Computed values

r²SCAN+rVV10 run on Br4H4Hf4S3Te (space group R3m, #160) (remark: doubtful: it includes the strain energy of another functional's geometry) finished: energy of mixing ΔE_mix (reference states: HfSHBr and HfTeHBr, both in space group R3m) = 4.501 meV atom⁻¹